Computed values

Task: estimate the PBEsol ΔSCF on r²SCAN geometries result for a substitutional Au impurity complexed with a substitutional Sn impurity in Si (silicon) (charge -1, atom: Si with 3 Si at 2.33 to 2.34 Å and 1 Au at 2.36 Å, 2.4 Å from the defect) (remark: such values missed their lab check; one k-point can split like atoms by about 0.3 eV; the frozen core may make Si's shifts 10 to 20% too large).
Answer: core-level Si 2p binding-energy shift (relative to the perfect crystal) -0.85 eV

Q: What does r²SCAN ΔSCF on HSE06 geometries give for a Si atom (bonded to 2 O at 1.65 Å and 2 Si at 2.31 to 2.37 Å; 0.6 Å into the amorphous SiO2 from the interface) in a stack of (001)Si/SiO2 structure (model no. 3) (remark: atoms' shifts narrowly missed their lab check; one small model of the interface; the frozen core made Si's shifts 12% too large in test molecules; includes this model's interface dipole)?
A: The core-level Si 2p binding-energy shift (relative to the mean line inside the Si) is 1.85 eV.